Calculated properties

When diffusion of the pair of substitutional Mn and a vacancy on Ni sites in bulk MnP-type NiSi is calculated with GGA-PBEsol (remark: not checked against measurements), the migration energy is 2.49 eV.
When gaseous TaF2(OH) (name: difluoro(hydroxo)tantalum) is calculated with binary-encounter-Bethe (BEB) theory on G0W0 levels//ωB97X-D3(BJ) (remark: not checked against measurements), the maximum total electron-impact ionization cross section is 9.44 Å² and the electron energy at the ionization cross section maximum is 87 eV.